DFT results

| Crystal | Case | Theory | Result |
|---|---|---|---|
| gaseous Rh(MeCp) | name: (methylcyclopentadienyl)rhodium | ωB97M-V//ωB97X-D3(BJ) | change in the cation's energy on relaxing from the neutral's geometry -0.21 eV; change in the anion's energy on relaxing from the neutral's geometry -0.03 eV |
| gaseous CH2F | name: fluoromethyl radical | ωB97M-V//ωB97X-D3(BJ) | change in the cation's energy on relaxing from the neutral's geometry -0.54 eV |
| gaseous NbF3Cl2 | name: dichlorotrifluoroniobium | ωB97M-V//ωB97X-D3(BJ) | change in the cation's energy on relaxing from the neutral's geometry -1.74 eV; change in the anion's energy on relaxing from the neutral's geometry -0.86 eV |
| gaseous Nb(NMe2)2 | name: bis(dimethylamido)niobium | ωB97M-V//ωB97X-D3(BJ) | change in the cation's energy on relaxing from the neutral's geometry -0.41 eV; change in the anion's energy on relaxing from the neutral's geometry -0.04 eV |
| gaseous TaCl5(py) | name: pentachloro(pyridine)tantalum | ωB97M-V//ωB97X-D3(BJ) | change in the cation's energy on relaxing from the neutral's geometry -0.90 eV; change in the anion's energy on relaxing from the neutral's geometry -0.29 eV |
| gaseous SbH2(SH) | name: dihydrido(sulfanyl)antimony | ωB97M-V//ωB97X-D3(BJ) | change in the cation's energy on relaxing from the neutral's geometry -0.63 eV |
| gaseous SiHBr | name: bromosilylene | ωB97M-V//ωB97X-D3(BJ) | change in the cation's energy on relaxing from the neutral's geometry -0.32 eV; change in the anion's energy on relaxing from the neutral's geometry -0.17 eV |
| gaseous ZnEt2(OMe2) | name: (dimethyl ether)diethylzinc | ωB97M-V//ωB97X-D3(BJ) | change in the cation's energy on relaxing from the neutral's geometry -0.74 eV |
| gaseous WF | name: tungsten monofluoride | ωB97M-V//ωB97X-D3(BJ) | change in the cation's energy on relaxing from the neutral's geometry -0.21 eV; change in the anion's energy on relaxing from the neutral's geometry -0.01 eV |
| gaseous CH2I | name: iodomethyl radical | ωB97M-V//ωB97X-D3(BJ) | change in the cation's energy on relaxing from the neutral's geometry -0.11 eV; change in the anion's energy on relaxing from the neutral's geometry -0.63 eV |
| gaseous TaO2Br | name: bromodioxotantalum | ωB97M-V//ωB97X-D3(BJ) | change in the cation's energy on relaxing from the neutral's geometry -0.31 eV; change in the anion's energy on relaxing from the neutral's geometry -0.16 eV |
| gaseous HfF3(OH) | name: trifluoro(hydroxo)hafnium | ωB97M-V//ωB97X-D3(BJ) | change in the cation's energy on relaxing from the neutral's geometry -0.93 eV |